r2SCAN+U run on manganese(III) sulphate in P1 (remark: the magnetic order is undecided) finished: magnetization M = 0.47 μB per atom
r2SCAN+rVV10 run on AuNaTe2 in P4/mbm finished: magnetization M = 0.00 μB per atom
r2SCAN run on NaLuRh4B4 in F222 finished: magnetization M = 0.00 μB per atom
PBE run on La6WO12 in R-3 finished: magnetization M = 0.00 μB per atom